DFT results

gamma-Ti3O5 in C2/c, W substituting for Ti (W_Ti) (site 1 of 2), x_W = 4.17% by PBEsol -> DOS near E_F (about ±0.4 eV) 0.632 states/eV per atom
Pt2Ni3Al5 in P4/mmm, neutral Ni vacancy (8-fold site), 40-atom cell by vdW-DF2 -> DOS near E_F (about ±0.4 eV) 0.391 states/eV per atom
Ti3W3Al2C4 in P3m1, Mo substituting for Ti (site 3 of 3), 11.1% Mo by r2SCAN -> DOS near E_F (about ±0.4 eV) 0.430 states/eV per atom
HfCo6Si6 in P6/mmm by PBEsol+SOC -> DOS near E_F (about ±0.4 eV) 0.621 states/eV per atom
Zr2Fe2In in P4/mbm by HSE12s -> DOS near E_F (about ±0.4 eV) 0.417 states/eV per atom, spin polarization ratio near the Fermi energy 1.17 %, largest atomic spin magnetic moment 3.376 μB
Hf3Rh2CuGaAl2 in Cm by r2SCAN+SOC (remark: doubtful: the average over energy may be far from the value at the Fermi level itself, and can even change the other way) -> DOS near E_F (about ±0.4 eV) 0.334 states/eV per atom
ScTi3As2 in I4mm by PBEsol -> DOS near E_F (about ±0.4 eV) 0.793 states/eV per atom
Ni13Au3 in Amm2 by r2SCAN -> DOS near E_F (about ±0.4 eV) 1.150 states/eV per atom, largest atomic spin magnetic moment 0.779 μB